First-principles data

Co7CuAg2 in Amm2, #38 by PET-OMat-S (machine-learned potential) -> cell volume per atom 13 Å3/atom
Ir3InAl2 in P4/mmm, #123, neutral interstitial N atom, 24-atom supercell, elemental reference states by BLYP (remark: doubtful: it includes the strain energy of another functional's geometry) -> E_f 3.6 eV
MgY8S4 in C2/m, #12, neutral interstitial C atom, 26-atom supercell, elemental reference states by r2SCAN -> E_f -1.1 eV
MgMoRh2 in P4/mmm, #123, In incorporated on the Mg sublattice, on 1 of 8 sublattice sites by r2SCAN+SOC (remark: doubtful: it includes the strain energy of another functional's geometry) -> substitution energy E_sub -0.3 eV
Ti3NbFe2 in P4/mmm, #123, (110) face, 4.1 Å thick by HSE06 -> DOS within ~0.2 eV of E_F 0.752 states/eV per atom
Pt8Ge in I4/mmm, #139 by PET-MAD-S 1.6 (machine-learned potential) -> modulus of rigidity (Hill average) 28.18 GPa, E_Hill 80.88 GPa, elastic stiffness coefficient c11 251.8 GPa, elastic stiffness coefficient c12 164.9 GPa, elastic stiffness coefficient c13 200.9 GPa, elastic stiffness coefficient c33 231.6 GPa
Ti2TaMo3 in P4mm, #99, (110) face, 6.7 Å thick by HSE06 -> calculated band gap E_g 0.0 eV
manganese(II) selenide (MnSe) in P4/nmm, #129, Bi incorporated on the Mn sublattice, on 1 of 16 sublattice sites by LDA (remark: doubtful: it includes the strain energy of another functional's geometry) -> substitution energy E_sub 2.7 eV
SrYAl4 in F-43m, #216, neutral interstitial Sr, 24-atom supercell, elemental reference states by MS1 (remark: doubtful: it includes the strain energy of another functional's geometry) -> E_f 5.7 eV
LaYAgZn in P4mm by GAM -> DOS within ~0.4 eV of E_F 1.090 states/eV per atom
BaSr2Mg in C2/m, #12, Cd incorporated on the Mg sublattice, on 1 of 8 sublattice sites by SCAN+rVV10 (remark: doubtful: it includes the strain energy of another functional's geometry) -> substitution energy E_sub -0.7 eV
Y2AuZn in Fm-3m, #225, (110) face, 10.0 Å thick by LDA -> work function 3.6 eV